Within HISS, TaFe4Cd in F-43m is found to have a calculated E$_g$ of 0.0 eV.
Within HSE, TiCr2Ag9 in P4/mmm (on the lattice of TiCr2Pt9) is found to have a calculated E$_g$ of 0.0 eV.